Simulation summary

[HSE06 hybrid DFT] V_O + 2 H near the a-Al2O3/a-InGaZnO4 interface, 5.1 Å into the amorphous Al2O3 from interface 1 (remark: one site in one model; a nearby site is lower; a lower state of another sort isn't counted; a lower structure may be missing; the passivant doesn't stay bonded at the defect; not checked against measurements): energy gained by binding 2 separate interstitial H atoms from 5.2 Å into a-Al2O3 (positive if bound), EF at the top of the a-InGaZnO4 valence band = -0.38 eV, binding energy (positive if bound) relative to 2 separate atoms of interstitial H 5.2 Å into the amorphous Al2O3, Fermi level at mid-gap of amorphous InGaZnO4 = -0.38 eV